DFT results

Task: estimate the optB88-vdW//rev-vdW-DF2 result for Rh(acac)3 adsorbed on Rh(111) precovered with 2.5 CH3 per nm² (1.57 nm² cell, acac: acetylacetonate) (remark: the same calculation in rev-vdW-DF2 missed its lab check on clean surfaces; the search may have missed a lower arrangement of the layer).
Answer: binding energy to the surface (negative if bound) -2.72 eV and adsorption energy penalty vs. the clean surface (positive = weaker binding) -0.20 eV

Q: What does r2SCAN give for W at the coincidence interface of Rh(111) with Ti-terminated TiN(111) (substituting on the most compressed Rh site, one solute atom per 1.00 nm², matched at 16:13 surface cells, rotated by 13.9°, TiN strained by -0.4% and -0.4%) (remark: not checked against measurements; an idealized interface, with no sites tried inside the TiN)?
A: The E_seg vs. substitutional solute in bulk Rh (E_seg < 0: segregation favored) is 0.33 eV.

Task: estimate the HSE06 on r2SCAN geometries result for Si3Ge (P-4m2) with Bi on 12.5% of the Ge sites (1.5×10²¹ cm⁻³) (ordered alloy, periodic array of neutral dopants, at the undoped r2SCAN lattice, no spin-orbit coupling) (remark: this method missed its lab check; the sampled k-points may miss some valleys).
Answer: optical effective mass for the same electron doping modelled by a uniform neutralising background instead of dopants 0.438 m_0 and unscreened free-carrier plasma energy of the undoped crystal with as many electrons and a uniform neutralising background 2.18 eV

Task: estimate the r2SCAN result for an In atom (with a share of the trapped electrons; neighbours O at 2.17, 2.18, 2.21 and 2.52 Å; nearest metal Zn at 2.73 Å; 3.26 Å from the defect) at interstitial H (charge -1; as a hydroxyl; nearest metals Zn at 2.3 Å, In at 2.6 Å, In at 2.8 Å, Zn at 2.9 Å and In at 2.9 Å) in amorphous In-Ga-Zn-O (In:Ga:Zn = 5:1:6) (remark: such values missed their lab check, which had only other elements; a learned potential made the glass; it may ionize in a larger cell; metals trap two of the electrons, and in HSE06 such forms are almost never as stable as charge +1).
Answer: ¹¹⁵In NMR quadrupolar coupling parameter C_Q -316 MHz and EFG asymmetry parameter η 0.20